When an m-HfO$_2$ (110) slab in vacuum (P21/c, 8 cation layers) (with 3 × (O replaced by 2 F) on each face per 38 Å² cell) is calculated with r²SCAN on r²SCAN+rVV10 geometries (remark: not checked against measurements), the surface energy (mean of both faces, relative to the crystal and free HF and H2O at 0 K) is -0.81 J/m2, the energy relative to the bulk monoclinic (P21/c) phase and free HF and H2O at 0 K is -238.8 meV per cation, the energy change from the bare film (per O replaced by 2 F, taking up HF and giving off H2O, negative if favorable) is -1.947 eV and the magnitude of the difference between its faces' vacuum levels is 0.00 eV.